First-principles data

Crystal & Symmetry & Theory & Lattice constant a [Å] & Lattice parameter c [Å] & Crystal density [g/cm^3] & Nearest-neighbor distance averaged over all atoms [Å] \\
\hline
Pb4SnS3Se2 & I4mm & r²SCAN & 4.263 & 30.33 & 7.241 & 2.883 \\